Simulation summary

According to r2SCAN, Ti2FeIr (Fm-3m) has a DOS near E$_{F}$ (about ±0.4 eV) of 0.502 states/eV per atom, an electron spin polarization in an energy window around E$_{F}$ of 43.51 % and a maximum atom-resolved spin moment of 1.797 μB.